Calculations on CaAg10Al2 (space group Fmmm, #69) with r2SCAN yield a shear modulus of 27 GPa and a Young's modulus of elasticity of 75 GPa.